Simulation summary

compound; system; functional; remark; segregation energy from the fifth atomic layer to an adatom's place (negative if favourable) [eV]
In-adatom-stabilized clean InN(0001)-(2×2) surface; neutral Be atom on In's site, 1.30 nm² cell; rev-vdW-DF2//r2SCAN+rVV10; "r2SCAN+rVV10 missed its lab check; includes a rearrangement of the surface; its electronic state is in doubt; the polar slab has an unscreened field; the reference's carrier lies at the surface, so it depends on that one's depth"; 1.24